Task: estimate the vdW-DF2 result for the N adatom on Ru(0001) with 1 ML of fcc-site H (coverage 0.99 per nm²) (remark: not checked against measurements; at best metastable, as a reacted form is lower in r2SCAN+rVV10; a bond of the surface opens).
Answer: E_ad (negative values indicate attraction to the surface) -4.02 eV and adsorption energy E_ads, with ½ E(N2) as the adsorbate reference 1.10 eV

Q: What does r²SCAN+rVV10 give for Al(NEt2)3 adsorbed on α-cristobalite SiO2(101) with 4.9 single silanols per nm² (coverage 0.61 per nm², intact) (remark: this method missed its lab check; counts from the monomer, though the vapour can be largely dimers; at best metastable, as a reacted form is lower in r2SCAN+rVV10)?
A: The E_ad (negative values indicate attraction to the surface) is -1.56 eV.

Task: estimate the r²SCAN+rVV10//rev-vdW-DF2 result for CH3CHCH2 adsorbed on Mo(111) (remark: the same calculation in rev-vdW-DF2 missed its lab check).
Answer: adsorption energy, with more negative values meaning stronger binding -1.77 eV and energy of formation from CH4(g) and H2(g) 1.40 eV

Task: estimate the vdW-DF2 result for SiMe4 adsorbed on bare TiN(100) (coverage 0.86 per nm², intact) (remark: the same calculation in r2SCAN+rVV10 missed its lab check).
Answer: E_ad (negative values indicate attraction to the surface) -0.39 eV

Q: What does RPA+rSE@PBEsol//r²SCAN+rVV10 give for HF adsorbed on Si(100)-(2×1), with one NH2 and one H on each dimer, and every NH2 on the same side of the row (coverage 0.85 per nm², intact) (remark: not checked against measurements)?
A: The E_ad (negative values indicate attraction to the surface) is -0.74 eV.

Task: estimate the ωB97M-V//r²SCAN+rVV10 result for EtOH adsorbed on hydroxylated β-Ga2O3(010), with 5.8 terminal OH and 5.8 bridging OH per nm² (coverage 0.73 per nm², intact) (remark: not checked against measurements).
Answer: E_ad (negative values indicate attraction to the surface) -1.09 eV

Q: What does RPBE-D3//r²SCAN+rVV10 give for Br2 on fluorinated α-Al2O3(0001), bridging F density 15.3 × 10¹⁴ cm⁻² (coverage 0.73 per nm², intact) (remark: not checked against measurements)?
A: The E_ad (negative values indicate attraction to the surface) is -0.22 eV.

Task: estimate the RPBE//rev-vdW-DF2 result for AlH2I adsorbed on Al/Ni-terminated NiAl(110) (remark: the same calculation in rev-vdW-DF2 missed its lab check).
Answer: adsorption energy, with more negative values meaning stronger binding -1.47 eV and formation energy with Al(s), HI(g) and H2(g) as reference states -1.59 eV

Task: estimate the optB88-vdW//rev-vdW-DF2 result for CH3* on the Si-terminated RhSi(011) surface (MnP structure type, axes b < a < c) (remark: the same calculation in rev-vdW-DF2 missed its lab check).
Answer: adsorption energy, with more negative values meaning stronger binding -2.62 eV and energy of formation from CH4(g) and H2(g) -0.21 eV

Q: What does r²SCAN+rVV10 give for B2H6 on unpassivated, bare Cu(111) (coverage 1.14 per nm², intact) (remark: this method missed its lab check)?
A: The E_ad (negative values indicate attraction to the surface) is -0.29 eV.

Q: What does RPBE-D3//r²SCAN+rVV10 give for BuOH adsorbed on β-Si3N4(0001) with 6.0 NH2 and 6.0 NH per nm² (coverage 0.67 per nm², intact) (remark: not checked against measurements)?
A: The E_ad (negative values indicate attraction to the surface) is -0.71 eV.

Task: estimate the HSE06-D3//r²SCAN+rVV10 result for dicobalt hexacarbonyl tert-butylacetylene adsorbed on bare bixbyite Y2O3(111) (coverage 0.52 per nm², intact) (remark: not checked against measurements).
Answer: E_ad (negative values indicate attraction to the surface) -3.08 eV

Q: What does rev-vdW-DF2//r²SCAN+rVV10 give for atomic H adsorbed on the clean Cu2O(111) surface (coverage 0.81 per nm²) (remark: not checked against measurements; distant slab atoms move, so it may depend on the cell's size; the surface is metastable, as it has a lower form)?
A: The E_ad (negative values indicate attraction to the surface) is -2.33 eV and the adsorption energy E_ads, with ½ E(H2) as the adsorbate reference is 0.10 eV.

Q: What does rev-vdW-DF2//r²SCAN+rVV10 give for C2H2(ads) on surface-fluorinated monoclinic-phase HfO2(-111) with 18.3 F per 100 Å² (coverage 0.76 per nm², intact) (remark: not checked against measurements; the surface is metastable, as it has a lower form)?
A: The E_ad (negative values indicate attraction to the surface) is -0.27 eV.

Task: estimate the RPBE-D3//r²SCAN+rVV10 result for HF adsorbed on a free monolayer of h-BN (coverage 0.74 per nm², intact) (remark: not checked against measurements).
Answer: E_ad (negative values indicate attraction to the surface) -0.21 eV

Q: What does optB88-vdW//rev-vdW-DF2 give for Rh(C2H4)2(acac) adsorbed on Rh(111) precovered with 15.9 Si per nm² (1.57 nm² cell, acac: acetylacetonate) (remark: the same calculation in rev-vdW-DF2 missed its lab check on clean surfaces)?
A: The adsorption energy, with more negative values meaning stronger binding is -1.21 eV.